DFT-r2SCAN predicts that Ta occupying a Ni site at the coincidence-site-lattice Σ9 (221)[1-10] symmetric tilt boundary in CsCl-type NiAl (Ni substitutional site, 2.7 Å off the boundary plane, 1 solute/0.74 nm²) (remark: not checked against measurements) has a solute binding energy relative to a substitutional site in bulk NiAl, negative if bound of -0.35 eV.